Simulation summary

Task: estimate the HSEsol result for Mg2WO5 in Cmcm.
Answer: energy of formation -2.54 eV/atom

Task: estimate the r2SCAN+rVV10 result for boron subarsenide (AsB₆).
Answer: energy of formation -0.21 eV/atom